According to MACE-MPA-0 (machine-learned potential), NTi (keeping the ScN lattice) has a polycrystalline shear modulus in the Voigt-Reuss-Hill approximation of 85.18 GPa, a polycrystalline Young's modulus (Hill) of 207.0 GPa, an elastic stiffness coefficient c11 of 199.8 GPa, an elastic stiffness coefficient c12 of 81.94 GPa, an elastic stiffness coefficient c44 of 109.1 GPa and a νH of 0.215. When unstrained NTi (NaCl type, Fm-3m) is measured, the Young's modulus is 390 GPa. When unstrained NTi (cubic, Fm-3m) is measured, the shear modulus is 192 GPa and the Poisson's ratio is 0.19.
According to HSE03, a two-dimensional structure of S6Sn2Zr has an EA of 5.6 eV.